GaN/amorphous Zr0.6Ti0.4O1.22N0.52 interface | DFT (r2SCAN) (remark: a learned potential made the glass) | dielectric film density: 4.832 g/cc | optical dielectric constant of the insulator: 5.868
Ca4Bi2O(001)/SrN2O6(100) interface | r²SCAN+rVV10 with HSE06 band edges | hole barrier from Ca4Bi2O into SrN2O6: 5.47 eV | electron barrier from SrN2O6 into Ca4Bi2O: 0.61 eV
interstitial O at the C49-TiSi2(010)/Si0.5Ge0.5(001) interface, 1.62×10¹⁴ cm⁻² | DFT (r2SCAN) (remark: another sort of site lies lower; an idealized interface; this method failed its lab check) | Schottky barrier height for electrons, φBn: 0.42 eV | φB,p: 0.17 eV
Ti/O-terminated diamond(100) | r²SCAN with HSE06 band edges (remark: this method failed its lab check) | electron barrier height: 3.03 eV | hole barrier height: 2.27 eV
Au(111) in contact with wolframite-type ZnWO4(010) | r²SCAN+rVV10 | film–substrate separation: 2.58 angstrom
Zr5Si3/Si(111), with S segregation | DFT (r2SCAN) | interface energy: -0.08 J/m²
Fm-3m LaN(100) on I4/mcm Ba3TiS5(001) | r²SCAN+rVV10 | W_sep: 0.57 J/m² | minimum interfacial distance: 2.80 angstrom | interface dipole (ID): -0.13 eV
monolayer h-BN on Pb(111) | r²SCAN+rVV10 with HSE06 band edges | electron barrier height: 2.396 eV | hole barrier height: 3.225 eV